Calculated properties

DFT-PBEsol run on LiAlO2 [P41212], neutral Al interstitial, 32-atom cell, from the pure elements finished: formation energy = 5.3 eV